First-principles data

r2SCAN run on Rh (fcc) sigma-3 (111)[1-10] symmetric tilt grain boundary containing B, one Rh atom replaced by solute per 0.75 nm² of GB, 3.0 Å from the boundary plane (remark: this method missed its lab check; the solute relaxes over 1 Å off that site) finished: segregation energy from an interstitial site in bulk Rh (negative if bound) = 1.12 eV
r2SCAN run on B at the Rh(111)/TiN(001) coincidence interface, areal solute density 1/1.00 nm⁻², commensurate 16:11 surface cells, θ = 4.3°, ε(TiN) = 2.4%, -0.8% (remark: not checked against measurements; an idealized interface, with no sites tried inside the TiN) finished: segregation energy from an interstitial site in bulk Rh (negative if bound) (most stable site) = -1.05 eV